Computed values

According to r²SCAN, TaC in R-3m has a volumetric mass density of 14.45 g/cm³, a decomposition energy ΔEd (compound minus competing phases) of 57 meV atom⁻¹, an E_coh of 8.42 eV/atom and a Fermi-level density of states of 0.40 per eV per atom. As measured, TaC (NaCl type, Fm-3m) has a density of 14.5 g/cm³ (X-ray density) and a cohesive energy of 8.49 eV per atom.